Calculations on a (0001)-oriented surface of YAgTeS [R-3m] (Ag-terminated, with Te beneath, from the bulk band edges) with r²SCAN+rVV10 yield an ionization potential (IP) of 4.8 eV.
Calculations on a (10-11)-oriented surface of MgZnMnF$_{6}$ [P-31c] (F-terminated, with F and Zn beneath, from the bulk band edges) with r²SCAN+U yield an ionization potential (IP) of 6.7 eV.
Calculations on a (001)-oriented surface of beta-tellurium dioxide (terminated by half a plane of Te, with half a plane of O, half a plane of O, half a plane of Te and Te beneath, from the bulk band edges) with HSE06 yield an ionization potential (IP) of 5.8 eV.
With HSE06, we obtain for a (110)-oriented surface of KNa$_{2}$FeO$_{3}$ [Pnma] (KFeO-terminated, with Na$_{4}$O$_{4}$ beneath, from the bulk band edges) an ionization potential (IP) of 4.5 eV.